DFT results

Q: What does DFT (r2SCAN) give for molybdenum interstitial in amorphous Hf₂Si₂O₅N₂ (charge state 0, averaged over the lowest-energy site in each cell) (remark: a learned potential made the glass)?
A: The Bader charge of Mo is 0.95 e and the net spin moment is 1 μB.

Q: What does r²SCAN on r²SCAN+rVV10 geometries give for a surface Mo atom (bonded to H and 10 Mo, and to Si of the adsorbate; level with the adsorbate-free surface's top heavy atom; one of 2 alike) beside intact adsorbed SiH2(NEt2)2 on clean Mo(110) (areal coverage of 0.65 per square nanometer) (remark: at best metastable, as a reacted form is lower)?
A: The Bader charge of Mo (ground state) is 0.10 e and the Bader charge of Mo (with the core hole, counting its charge) is -0.39 e.

Task: estimate the r²SCAN on r²SCAN+rVV10 geometries result for a Mo atom (in Cl4Mo; bonded to 4 Cl, and to O and 2 Ir of the surface) of reacted MoCl5 (split into Cl4Mo (on Ir and O) and Cl (on Ir)) on (2×2) phase of fcc-site O on Ir(111) at 1/4 ML coverage (areal coverage of 0.98 per square nanometer) (remark: other products may be lower).
Answer: Bader charge of Mo (ground state) 1.92 e, Bader charge of Mo (with the core hole, counting its charge) 1.46 e and adsorbate's gain of Bader electrons with the core hole (which overstates the charge transfer) 1.28

Q: What does DFT (r2SCAN) give for F on S's site next to Se on S's site in 2H-MoS2 (P63/mmc) (2H polytype, at the measured lattice, charge +1, atom: Mo with 1 F at 2.21 Å, 4 S at 2.38 to 2.39 Å and 1 Se at 2.51 Å, 2.2 Å from the defect)?
A: The Bader charge of Mo (ground state) is 1.27 e and the change in the Bader charge of Mo (from the perfect crystal) is 0.01 e.